Simulation summary

Sn3Pd12W (P4/mmm), neutral vacancy on the Pd sublattice (V_Pd) (site 3 of 5), 32-atom cell, from the pure elements / AM05 (remark: doubtful: it includes the strain energy of another functional's geometry) / E_form: 1.56 eV
LaAu2Ge2 (P4/nmm), neutral Ge vacancy (5-fold site), 30-atom cell, from the pure elements / hybrid DFT (HSE06) (remark: doubtful: it includes the strain energy of another functional's geometry) / E_form: 1.80 eV
AuNiV2 (P4/mmm), neutral vacancy on the Ni sublattice (v_Ni), 32-atom cell, from the pure elements / DFT (r2SCAN) / E_form: 1.91 eV
Mn2MgTe4 (I41/amd), neutral vacancy on the Mn sublattice (V_Mn), 28-atom cell, from the pure elements / hybrid DFT (HSE06) (remark: doubtful: it includes the strain energy of another functional's geometry) / E_form: 3.21 eV
Ta3Nb5P8 (Amm2), neutral Ta-on-Nb antisite (site 2 of 4), 32-atom cell, from the pure elements / rev-vdW-DF2 (remark: doubtful: it includes the strain energy of another functional's geometry) / E_form: 0.17 eV
AlGa3In3As7 (P1), neutral As on the In site (As_In) (site 2 of 3), 28-atom cell, from the pure elements / hybrid DFT (HSE06) / E_form: 2.03 eV
NiTa (P4/mmm), neutral vacancy on the Ta sublattice (V_Ta), 32-atom cell, Ni-rich / PET-OMat-S (machine-learned potential) / E_form: 1.48 eV
ordered Sn0.5Ge0.5Te (Pm), neutral Ge on the Sn site (Ge_Sn) (site 2 of 2), 32-atom cell, from the pure elements / DFT (r2SCAN) / E_form: 0.47 eV
MnV2Ti (Immm), neutral vacancy on the Mn sublattice (v_Mn), 36-atom cell, from the pure elements / DFT-PBEsol / E_form: 2.55 eV
GaZnTiHf (I-4m2), neutral Zn on the Ti site (Zn_Ti), 32-atom cell, from the pure elements / DFT (r2SCAN) / E_form: 0.63 eV
SrCu2Al3 (Cmcm), neutral Sr vacancy, 24-atom cell, from the pure elements / hybrid DFT (HSE06) (remark: doubtful: it includes the strain energy of another functional's geometry) / E_form: 2.35 eV
MoTa3 (I4/mmm), neutral Ta on the Mo site (Ta_Mo), 32-atom cell, Mo-rich / TM (remark: doubtful: it includes the strain energy of another functional's geometry) / E_form: 0.37 eV